Within HSE06, SnGeO4 in No. 65 is found to have an electronic permittivity of 3.94, a refractive index of 1.99, a birefringence of 0.089, a reflectance below the gap of 0.109 and an electronic polarisability of 7.57 Å³ per formula unit.
NaCoPO4 in P21/c was studied in HSE06, where its electronic permittivity equals 2.43, its refractive index equals 1.56, its birefringence equals 0.015, its reflectance below the gap equals 0.048 and its electronic polarisability equals 7.46 Å³ per formula unit.
Within r²SCAN+U and HSE06, Ca2MnF6 in No. 136 is found to have an electronic permittivity of 2.05, an ionic permittivity of 4.63, a refractive index of 1.43, a birefringence of 0.029, a reflectance below the gap of 0.031 and an electronic polarisability of 8.28 Å³ per formula unit.
Within HSE06, Ca4BiSbO in I4mm is found to have an electronic permittivity of 7.88, a refractive index of 2.81, a birefringence of 0.093, a reflectance below the gap of 0.225 and an electronic polarisability of 29.9 Å³ per formula unit.
Within HSE06, MgGe2Se3 in No. 71 is found to have an electronic permittivity of 19.4, a refractive index of 4.41, a birefringence of 1.095, a reflectance below the gap of 0.397 and an electronic polarisability of 26.9 Å³ per formula unit.
V2SiO4 in No. 227 was studied in r²SCAN+U and HSE06, where its electronic permittivity equals 4.35, its ionic permittivity equals 3.47, its refractive index equals 2.09, its birefringence equals 0.000, its reflectance below the gap equals 0.124 and its electronic polarisability equals 8.81 Å³ per formula unit.
Within HSE06, potassium hexafluoroiridate(V) in No. 148 is found to have an electronic permittivity of 2.37, a refractive index of 1.54, a birefringence of 0.022, a reflectance below the gap of 0.045 and an electronic polarisability of 8.71 Å³ per formula unit.
SrAu2S2 in I41/amd was studied in HSE06, where its electronic permittivity equals 6.03, its refractive index equals 2.46, its birefringence equals 0.018, its reflectance below the gap equals 0.177 and its electronic polarisability equals 17.7 Å³ per formula unit.